compound; space group; functional; formation energy [eV per atom]
tetragonal KAgO2; P4/mmm; r²SCAN; -0.56
tetragonal SrPd2Zn2; I4/mmm; r2SCAN+rVV10; -0.55
cubic ScCuGe; F-43m; r²SCAN; -0.63
monoclinic AgHg2Br5; Cm; r2SCAN+rVV10; -0.48
orthorhombic La2RhSn4; Amm2; r²SCAN; -0.79
monoclinic Rb3CuZrS4; Cm; r²SCAN; -1.35
BaMgCl4; Pnna; r2SCAN+rVV10; -2.57
Pb2Ni5O12; P2/m; r2SCAN+rVV10; -0.94